DFT results

When YScO$_4$ in Cm is calculated with r²SCAN, the high-frequency relative permittivity is 4.20, the lowest zone-centre optical mode frequency is 166 cm^-1, the maximum phonon frequency ω$_{max}$ at Γ (with NAC) is 908 cm^-1 and the average frequency ω$_{avg}$ of the polar lattice vibrations is 317 cm^-1. We ran r²SCANh on Ta$_2$Ba$_4$O$_9$ in P-6 and found that its high-frequency relative permittivity is 3.57, its lowest zone-centre optical mode frequency is 42 cm^-1 and its maximum phonon frequency ω$_{max}$ at Γ (with NAC) is 825 cm^-1.